DFT results

With harmonic transition-state theory on r²SCAN+rVV10//rev-vdW-DF2, we obtain for the reaction Mo((CH3)3CN)2(N(CH3)2)2* → Mo((CH3)3CN)2(CH3NCH2)(N(CH3)2)* + H* on Mo(110) precovered with 9.1 NH per nm² (1.75 nm² cell) (remark: the same calculation in rev-vdW-DF2 missed its lab check on clean surfaces' barriers; the layer rearranges into a higher form than its reference, and a lower one may exist; may be too fast, as any rise to the separated fragments isn't counted) a log10 of the reaction probability per collision from the gas (300 °C, if the layer doesn't block it) of -5.3.

Calculations on BH2OH* dissociation to BHOH* + H* at the (0001) surface of ruthenium with harmonic transition-state theory on RPBE//rev-vdW-DF2 yield a log10 of the reaction probability per collision from the gas (300 °C) of 0.0.